Crystal, Symmetry, Case, Method, Remark, Result
"In-Ga-Zn oxide (amorphous, 3:1:2 metal atomic ratio)", -, "O atom (bonded to 2 Ga and 2 Zn at 1.87 to 2.14 Å), melt-quench model no. 5, without defects", DFT-r2SCAN, such values missed their lab check; a learned potential made the glass, ¹⁷O quadrupolar coupling constant C_Q 3.40 MHz; electric field gradient asymmetry parameter 0.67
monoclinic HfO2, P21/c, "Se on O's site, on the O site with 3 Hf neighbours at a mean 2.08 Å, net spin 1 μB at charge +1 and 0 μB at charge 0", DFT-r2SCAN, "it has rearranged away from the named sites; one charge is never the lowest (negative U); the host also self-traps holes; such barriers missed their lab check, and real ones can be far lower", "classical h⁺ capture barrier (CCD curve crossing, q_initial = 0) 0.06 eV; Marcus barrier for valence-band hole capture by the 0 charge state 0.02 eV"
diamond (carbon), -, "H interstitial, charge 0, spin 1/2, about D3d symmetry, nucleus: C with 4 C at 1.52 to 1.54 Å, 3.68 Å from the atom with the most spin, mean of 6 alike", r²SCAN on HSE06 geometries, -, Voronoi atomic spin population ρ 0.007 electrons
wz-Al0.83Sc0.17N with a cation-site Y concentration of 8.33%, -, "no applied stress, one SQS realization with cell contents Al36Sc8Y4N48", HSE06 on r²SCAN+rVV10 geometries, this method missed its lab check, computed band-gap energy (counting any defect levels) 4.69 eV
wz-Al0.75Sc0.25N with a cation-site Ga concentration of 8.33%, -, "(0001)-oriented film at +2% biaxial strain, single Al32Sc12Ga4N48 special quasirandom structure", DFT (LDA), not checked against measurements, stiffened longitudinal acoustic velocity along c 8.50 km s⁻¹
a-InGaZnO4 at a low density of 4.75 g/cm³, -, "O atom (bonded to 2 In and 1 Ga; to 3 In and 1 Ga without the defect; 3.29 Å from the defect) at an O vacancy holding two H (charge +2; as one H on metal and a hydroxyl; the missing O was bonded to 2 In and 1 Ga; nearest metals Ga at 1.7 Å, In at 2.0 Å, In at 2.4 Å, Ga at 3.3 Å and Zn at 3.8 Å)", DFT-r2SCAN, such values missed their lab check; a learned potential made the glass, ¹⁷O quadrupolar coupling constant C_Q -3.96 MHz; electric field gradient asymmetry parameter 0.86
"In-Ga-Zn oxide (amorphous, 2:1:1 metal atomic ratio)", -, "O atom (bonded to 2 In and 1 Zn at 1.89 to 2.12 Å), melt-quench model no. 7, without defects", DFT-r2SCAN, such values missed their lab check; a learned potential made the glass, ¹⁷O quadrupolar coupling constant C_Q 4.08 MHz; electric field gradient asymmetry parameter 0.60
O/Al(111) with 4.8 O atoms nm⁻² adsorbed on the originally clean surface, -, "reaction H2O(g) → O(surface) + H2(g), lateral cell area of 0.83 nm²", r²SCAN+rVV10, this method missed its lab check, ΔEr averaged over coverage from 0 to this value -2.34 eV